Computed values

| crystal | case | method | remark | result |
|---|---|---|---|---|
| amorphous mixed oxide of indium, gallium and zinc in the atomic proportions 1:1:4 | O atom (neighbours Zn at 2.00 Å (which has 4 O), Zn at 2.00 Å (4 O), Zn at 2.06 Å (4 O), In at 2.25 Å (5 O); 2.62 Å from the defect) at interstitial H (charge 0; as H on metal; nearest metals Zn at 1.8 Å, Zn at 1.9 Å, Zn at 2.9 Å, Zn at 2.9 Å and Ga at 3.2 Å) | LAK on r2SCAN geometries | a learned potential made the glass; this form is never the stable one in HSE06 | isotropic ¹⁷O hyperfine coupling -26.3 MHz; principal ¹⁷O hyperfine value (smallest in size) -17.1 MHz; principal ¹⁷O hyperfine value (middle in size) -17.3 MHz; principal ¹⁷O hyperfine value (largest in size) -44.4 MHz |
| YAG (YAG) | Ti_i, chemical potentials referenced to the elemental phases | hybrid DFT (HSE06) | a lower state may be missing; a hybrid suits this metal reservoir poorly; not checked against measurements | formation energy with Fermi level at valence band top (charge -2) 19.20 eV |
| β-yttrium trialuminide | r2SCAN-optimized geometry | r2SCAN+SOC + Boltzmann transport with a constant mean free path | not checked against measurements | transverse orbital magnetoresistance Δρ/ρ (averaged over three axes, with field times mean free path at 100 T nm) 2.7 %; transverse orbital magnetoresistance Δρ/ρ (averaged over three axes, with field times mean free path at 1000 T nm) 66 %; longitudinal orbital magnetoresistance Δρ/ρ (averaged over three axes, with field times mean free path at 100 T nm) 1.4 %; longitudinal orbital magnetoresistance Δρ/ρ (averaged over three axes, with field times mean free path at 1000 T nm) 35 % |
| CH3N(CH2)CH2CHN(C)CH3* dissociation to CH3N(C)CHCH2N(CH2)CH2* + H* on the CoAl(110) surface exposing both Al and Co | - | r2SCAN+rVV10//rev-vdW-DF2 | the same calculation in rev-vdW-DF2 missed its lab check; the slab's lower magnetic state isn't used | activation barrier from the adsorbed reactant 0.52 eV |